DFT results

We ran PBEsol ΔSCF on r²SCAN+rVV10 geometries on an O atom (in C3HCoNO4; bonded to N, and to Si of the surface) of reacted Co(CO)3(NO) (turned into C3HCoNO4 (with H from the slab, on Si)) on Si(100)-(2×1), with one OH and one H on each dimer, and every OH on the same side of the row (coverage 0.85 per nm²) (remark: its lab check passed, but had no case like this; the surface is metastable, as it has a lower form; other products may be lower; less sure, as electrons probably drifted into a level that the hole pulls down) and found that its O 1s BE (vs. E_vac of the adsorbate-free surface, one-point calibration to experiment) is 536.55 eV.

We ran LAK on r²SCAN geometries on an In atom (neighbours O at 2.07, 2.10, 2.17 and 2.21 Å; H at 1.82 Å; nearest metal Zn at 3.13 Å; 1.82 Å from the defect) at an O vacancy holding two H (charge 0; as two H on metals; the missing O was bonded to 1 In and 3 Zn; nearest metals In at 2.0 Å, Zn at 2.1 Å, Zn at 2.1 Å, Zn at 2.3 Å and In at 3.3 Å) in amorphous In-Zn-O with In:Zn = 1:3 (remark: such values missed their lab check, which had only other elements; a learned potential made the glass; the sign means little, as η is near 1) and found that its ¹¹⁵In NQCC (C_Q) is -177 MHz and its quadrupolar asymmetry parameter η_Q is 0.99.

When decohesion at a (100) layer of interstitial boron atoms in molybdenum (Mo) in Im-3m, #229 (1 B per 4 primitive in-plane unit cells (planar density 2.52 × 10¹⁴ cm⁻²), electrically neutral cell, fracture plane between layers initially 1.58 Å apart) is calculated with r2SCAN (remark: not checked against measurements; r2SCAN probably overstates the clean faces' magnetism), the change in the work of rigid separation from the pure host value, per boron atom is -1.70 eV, the critical cleavage stress σ_c for rigid separation is 40.2 GPa and the relative change in peak traction with respect to the pure crystal is -6.1 %.

We ran HSE06 on r²SCAN geometries on an H atom (neighbours In at 1.90 Å (which has 5 O), In at 2.38 Å (5 O); nearest O at 2.44 and 2.46 Å; H at 1.48 Å) at two interstitial H from a split H2 (charge 0; as one H on metal and a hydroxyl; the metals nearest to either H are In at 1.9 Å, In at 2.4 Å, Ga at 2.4 Å, In at 2.5 Å and In at 2.9 Å) in amorphous In-Ga oxide (In:Ga = 3:1) (remark: such values missed their lab check, which had only other elements; a learned potential made the glass) and found that its quadrupolar coupling C_Q(²H) is 0.035 MHz and its quadrupolar asymmetry parameter η_Q is 0.52.

When an H atom (neighbours Zn at 1.63 Å (which has 3 O), Zn at 1.68 Å (4 O); nearest O at 2.49 and 2.75 Å) at an O vacancy holding two H (charge 0; as two H on metals; the missing O was bonded to 4 Zn; nearest metals Zn at 1.9 Å, Zn at 1.9 Å, Zn at 2.3 Å, Zn at 2.4 Å and Zn at 3.1 Å) in amorphous In-Zn-O with In:Zn = 1:5 is calculated with LAK on r²SCAN geometries (remark: such values missed their lab check, which had only other elements; a learned potential made the glass), the quadrupolar coupling C_Q(²H) is 0.092 MHz and the quadrupolar asymmetry parameter η_Q is 0.08.

When the dissociation of adsorbed OCHCH2CO into adsorbed OCCH2CO and H on Ir(100) is calculated with optB88-vdW//rev-vdW-DF2 (remark: not checked against measurements), the ΔE_r (each adsorbed species calculated separately) is -0.49 eV.

We ran r²SCAN+rVV10 on a cluster of 4 Zn atoms on a WS2 monolayer (most stable structure that is 3D or stands on the surface) and found that its shortest Zn-Zn distance in the cluster is 2.58 Å, its d_min to surface S is 3.33 Å, its q_B(cluster) is 0.18 e, its Hirshfeld-partitioned net spin moment on the supported cluster is 0.0 μB and its E_adh, frozen free-cluster reference (positive = bound) is 0.54 eV.

We ran ωB97M-V/SMD//B3LYP-D4 on the aqueous cleavage of the Si-Cl bond of Si(SiH3)3-Cl (a cluster model of silicon after a halogen's etch) by HF (4 further explicit waters, etchant at 1 mol/L, associative path) (remark: this method missed its lab check; the change with temperature is unreliable) and found that its Δ‡G at 80 °C (greatest increase from the reactants or any preceding local minimum) is 45.7 kJ/mol and its per-bond log10 TST rate (rate in s⁻¹) for 1 M etchant at T = 80 °C is 6.1.

When a recoiling N atom in BN (hexagonal BN structure, bonded to 3 B, 192-atom cell at 0 K, at r2SCAN+rVV10's lattice, kicked along [0 -1 1 0.32], 63° from pointing at a bonded neighbour, on a line that passes 1.2 Å from the B atom 2.6 Å ahead, one trajectory after a recoil of 24.8 eV) is calculated with r²SCAN molecular dynamics, the PE at 27.12 fs, referenced to the perfect lattice is 19.96 eV, the PE at 38.7 fs, referenced to the perfect lattice is 18.60 eV, the PE at 58.19 fs, referenced to the perfect lattice is 18.41 eV, the PE at 86.5 fs, referenced to the perfect lattice is 17.63 eV and the PE at 129.66 fs, referenced to the perfect lattice is 15.58 eV.

We ran r2SCAN on an O atom (bonded to 4 In; 2.95 Å from the defect) at interstitial H (charge +1; as a hydroxyl; nearest metals In at 2.6 Å, In at 2.7 Å, In at 2.7 Å, Zn at 2.9 Å and Ga at 2.9 Å) in amorphous In-Ga-Zn oxide (In:Ga:Zn = 5:1:6) (remark: such values missed their lab check; a learned potential made the glass; includes a lasting rearrangement of the glass) and found that its ¹⁷O QCC (C_Q) is 3.56 MHz and its quadrupolar asymmetry parameter η_Q is 0.62.

We ran ωB97M-V/SMD//B3LYP-D4 with 12 explicit outer waters on the reaction [Bi(C3H4N2)(H2O)7]³⁺ + C3H4N2 ⇌ [Bi(C3H4N2)2(H2O)6]³⁺ + H2O in aqueous solution (ligand, in any protonation state: imidazole) (remark: this method missed its lab check; the method's mean absolute error on like measurements is 2.5 log units) and found that its decadic logarithm of the complexation constant at 25 °C is 2.6 and its standard molar Gibbs energy of reaction at 25 °C is -14.8 kJ/mol.

When a C atom (bonded to H, 2 C and Ru, and to Ru of the surface) of intact adsorbed RuCp2 on pristine ruthenium (0001) substrate (adsorbed at an areal density of 0.99/nm²) is calculated with PBEsol ΔSCF on r²SCAN+rVV10 geometries (remark: not checked against measurements; partly dissociated, with a bond stretched by over 18%), the C 1s core-level shift relative to C bonded to H, 2 C and Ru in gas-phase RuCp2 (adsorbate-free surface's work function added) is -0.61 eV.